Calculated properties

[r²SCAN+U] Na2ThPuF8 [I-4m2]: Pu-site μ_spin magnitude (incl. SOC) = 4.98 μB, net spin magnetisation including spin-orbit coupling = 5.84 μB per formula unit
[r2SCAN] Mg-Pt-Ga compound MgPtGa [P-62m]: shear modulus μ = 26.6 GPa, modulus of elasticity = 74.1 GPa, Poisson's coefficient ν = 0.39, ρ_calc = 9.50 g cm⁻³, bulk modulus = 109 GPa, universal anisotropy index (5G_V/GR + KV/KR − 6) = 4.7
[r2SCAN] Ba2Mg3InGe4 (barium magnesium indium germanide) [P-4m2]: unscreened Drude ħω_p = 4.40 eV, minimum principal-axis bare plasma energy ħω_p,min = 0.78 eV, ħω of the lowest plasmon = 11.72 eV, solar-weighted absorptance of an optically thick sample = 49 %, visible light transmittance of a 10 nm film = 23 %, spectral width of the hyperbolic regime = 0.79 eV
[r2SCAN] La3Y3Al22 [Cm]: atomic volume = 20.2 Å³ per atom
[r²SCAN+rVV10] Rb2HoYS4 (rubidium holmium yttrium sulfide) [P2/m]: formation energy = -2.18 eV/atom
[r²SCAN+rVV10] C22H28N2O4 [P-1]: effective mass of conduction electrons along a direction inclined 8° to the reciprocal lattice vector a* = 6.8 m0, electron effective mass at 19° from the b axis = 15 m0, me* (14° from [011]) = 28 m0
[r²SCAN+rVV10] Rb2NaSrCl5 (rubidium sodium strontium chloride) [Cmc21]: number of 4p electrons per rubidium atom in filled states = 6.0, mean energy of the filled rubidium 4p states measured from the valence band edge = -8.38 eV, number of 3p electrons per chlorine atom in filled states = 5.8, mean energy of the filled chlorine 3p states measured from the valence band edge = -0.96 eV
[r²SCAN+rVV10] Ba2Zn2Sb3 (barium zinc antimonide) [C2/m]: bandgap calculated with spin–orbit coupling (SOC) = 0.00 eV
[r2SCAN] NaBeF3 (sodium trifluoroberyllate) [C2/c]: [10−1] hole mass = 2.8 m0
[r2SCAN] Sr2Pt2Zn [C2/c]: ε2^inter(3 eV) = 8.9, ε2^inter(5 eV) = 5.6
[r2SCAN] CuNbS2 (copper niobium sulfide) [P63/mmc]: VB1–VB2 splitting = 0.00 eV
[r²SCAN+U] Na2ZnMn2O6 (sodium zinc manganese oxide) [C2/m]: mh at 14° to [100] = 2.3 m0, hole effective mass along the b axis = 9.4 m0, mh at 14° to the (001) plane normal = 14 m0
[r2SCAN] Ce2Hf2O5S2 [I4/mmm]: convex hull distance ΔE_hull = 0.0 meV/atom, crystal binding energy relative to isolated atoms = 7.11 eV/atom, ρ_calc = 6.75 g cm⁻³, formation energy E_f calculated with spin–orbit coupling (SOC) = -3.397 eV/atom
[r2SCAN] Ba-Au-Al compound Ba2Au7Al [P-4m2]: minimum gold–aluminum bond distance d_min = 2.69 angstrom, smallest gold–gold separation d_min = 2.69 angstrom, minimum barium–gold bond distance d_min = 3.44 angstrom
[r²SCAN+U] La2Mn2O7 (lanthanum manganese oxide) [Fd-3m]: electron density-of-states effective mass = 0.99 m0, electron effective density of states (Nc) at 300 K = 2.5e+19 per cm³, energy separation to the next conduction band of the same spin = 0.00 eV, ΔE from CBM to opposite-spin CBM = 1.75 eV, hole eff. mass = 11 m0, valence band DOS mass = 17 m0
[r2SCAN] Mg2Pt4CuSi3 (magnesium platinum copper silicide) [P-4m2]: reflectance at a wavelength of 450 nm = 51 %, reflectance at a wavelength of 550 nm = 62 %, reflectance at a wavelength of 633 nm = 65 %, reflectance at a wavelength of 650 nm = 66 %
[r2SCAN] YSc2ZnO (yttrium scandium zinc oxide) [P4/mmm]: average Bader volume per Y atom = 16.6 Å3, average Bader volume per Sc atom = 13.5 Å3, average Bader volume per Zn atom = 34.0 Å3, average Bader volume per O atom = 12.2 Å3
[r2SCAN] Chevrel-phase SrMo6Se8: ε2^inter(3 eV) = 12, ε2^inter(5 eV) = 12
[r2SCAN] Rh3As2 (rhodium arsenide) [P-4m2]: bulk modulus K = 192 GPa
[r²SCAN+rVV10 shifted to the HSE06 gap] C12H8Cu3N14O6 [P-1]: principal refractive index at 589 nm (30° from a) = 1.70, real part of the refractive index at 589 nm with the electric field 49° off the b axis = 1.94, real part of the refractive index at 589 nm with the electric field 42° off the b axis = 2.18
[r2SCAN] CaYMn4Ge4 (calcium yttrium manganese germanide) [P4/mmm]: total magnetic moment per atom = 0.00 μB/atom
[r2SCAN] Ba-Sr-Rh-In compound BaSr2RhIn [P4/mmm]: unscreened Drude ħω_p = 3.06 eV, minimum principal-axis bare plasma energy ħω_p,min = 2.58 eV, ħω of the lowest plasmon = 8.47 eV, plasmonic quality factor −ε1/ε2 at 633 nm = 0.11, solar-weighted absorptance of an optically thick sample = 52 %, visible light transmittance of a 10 nm film = 44 %
[r²SCAN shifted to the HSE06 gap with spin–orbit coupling] KPb2YBr8 (potassium lead yttrium bromide) [P2/m]: absorption threshold for vertical transitions at α = 1 μm⁻¹ = 3.54 eV, theoretical onset–gap separation (E_onset − E_gap) = 0.29 eV, absorption threshold for vertical transitions at α = 10 μm⁻¹ = 3.73 eV, coefficient of direct absorption for 589 nm light = 0.00 per μm, maximum theoretical PV efficiency for a 0.5-micrometer-thick absorber (direct absorption only) = 1.1 %
[r2SCAN] anhydrous copper nitroprusside (CuFe(NO)(CN)5): average QTAIM charge of Cu = 1.31 e, average QTAIM charge of Fe = 1.22 e, average QTAIM charge of C = 0.90 e, average QTAIM charge of O = -0.33 e, average QTAIM charge of N = -1.12 e
[r2SCAN] SmNiGe2 (samarium nickel germanide) [Cmcm]: 44 component of the elastic stiffness tensor in Voigt notation = 67.9 GPa, 55 component of the elastic stiffness tensor in Voigt notation = 53.7 GPa, 66 component of the elastic stiffness tensor in Voigt notation = 61.3 GPa
[r2SCAN] La-Y-Pd-Au compound LaYPdAu [F-43m]: number of 4d electrons per palladium atom in filled states = 9.3, normalized first moment of the occupied Pd 4d projected density of states about EF = -3.14 eV, number of 5d electrons per gold atom in filled states = 9.5, normalized first moment of the occupied Au 5d projected density of states about EF = -5.13 eV
[r²SCAN+U] Fe5Nb(PO4)6 [P1]: net magnetization = 0.13 T
[r²SCAN+rVV10] CsMgPuTe3 (cesium magnesium plutonium telluride) [Cmcm]: effective density of states at the valence band edge at 300 K = 1.7e+19 per cm³, E(VB) − E(VB−1) in the spin channel of the valence-band maximum = 0.17 eV, absolute energy difference between the majority- and minority-spin VBMs = 0.72 eV
[HSE06] BiCuTe2 (bismuth copper telluride) [Pnma]: theoretical VBM–CBM gap = 0.71 eV
[r2SCAN] A15 V3Ni: EFG Vzz (V) = 3.38 ×10²¹ V/m², V-site field-gradient asymmetry parameter = 0.01, absolute value of eQV_zz/h at the vanadium nucleus = 4.25 MHz, highest V NQR frequency = 0.910 MHz, EFG Vzz (Ni) = 0.17 ×10²¹ V/m², Ni-site field-gradient asymmetry parameter = 0.83
[r2SCAN] Lu2Nb2O7 (lutetium niobium oxide) [Fd-3m]: bulk modulus K = 196 GPa
[r²SCAN+rVV10] In2GeIBrCl2 [I4mm]: theoretical Eg (direct) = 1.48 eV, bandgap calculated with spin–orbit coupling (SOC) = 1.42 eV